DFT results

crystal; space group; functional; remark; result
Ta5Al; Cmmm; r2SCAN meta-GGA; -; "stiffness coefficient c44 97.9 GPa; stiffness coefficient c55 98.7 GPa; stiffness coefficient c66 43.0 GPa"
Y2P; R-3m; r²SCAN+rVV10; metallic, and in good metals electrons carry most of the heat; "Pugh's ratio B/G 1.91; compressional wave velocity 4.85 km s⁻¹; transverse acoustic velocity 2.69 km s⁻¹; Debye-averaged speed of sound 3.00 km s⁻¹; T_D 296 K; lower limit of lattice thermal conductivity 0.63 W/(m·K)"